amorphous 69.5SiO2–19.8Al2O3–10.8SrO (mol%); r2SCAN+rVV10 (remark: a learned potential made the glass); Cahill-Watson-Pohl minimum thermal conductivity at T = 300 K: 1.1 W/m·K; Cahill-Pohl minimum thermal conductivity at high temperature: 1.3 W/m·K; longitudinal elastic wave speed: 6.00 km s⁻¹; transverse sound velocity: 3.56 km s⁻¹
amorphous 57HfO2–43BaO (mol%); r2SCAN+rVV10 (remark: a learned potential made the glass; this method failed its lab check; its conductivities tend to be low); thermal conductivity (Allen-Feldman, 600 K): 0.640 W/m·K
amorphous Zr47Hf29Y19Ti5 oxide; r2SCAN+rVV10 (remark: a learned potential made the glass); ε∞: 4.51; ε(0): 24.3
amorphous Ge31S36Se33; r2SCAN+rVV10 (remark: a learned potential made the glass; this method failed its lab check; its conductivities tend to be low); thermal conductivity (Allen-Feldman, 600 K): 0.166 W/m·K